Task: estimate the r²SCAN+D3(BJ) result for a neutral H vacancy (2-fold site) in KH₃Cu₂Se₂O₁₀ (C2/m) (36 atoms/cell).
Answer: largest local spin magnetic moment μ_spin 0.811 μB

Task: estimate the SevenNet-l3i5 (machine-learned potential) result for a neutral Sc-on-Pt antisite defect in ScHfPt (Pnma) (24-atom cell, chemical potentials of the pure elements).
Answer: E_form 4.06 eV

Q: What does HSE06 give for Fe at the Rh position in ScRh₂Ni (P4/mmm) (1 of 16 replaced)?
A: The DOS within ~0.4 eV of E_F is 0.458 states/eV per atom, the electron spin polarization in an energy window around E_F is -26.74 %, the total magnetic moment per cell is 15.68 μB and the largest local spin magnetic moment μ_spin is 3.546 μB.

Q: What does SevenNet-l3i5 (machine-learned potential) give for AuBi (Fm3̄m)?
A: The heat of formation is -0.03 eV per atom.

Task: estimate the PET-OMAD-S (machine-learned potential) result for a neutral Ba vacancy in Ba₂Pd₆SnP (R3̄m) (30-atom cell, chemical potentials of the pure elements).
Answer: E_form 3.62 eV

Q: What does rMS-RPBEl give for Ga₄Se₃Te₃ (Cm) (remark: doubtful: it includes the strain energy of another functional's geometry)?
A: The heat of formation is -0.40 eV per atom.

Task: estimate the r²SCAN result for Hf₄Zr₃TiO₄ (Cm).
Answer: heat of formation -1.92 eV per atom

Task: estimate the BEEF-vdW result for YPdZnGe2 (I-4m2).
Answer: DOS within ~0.4 eV of E_F 0.249 states/eV per atom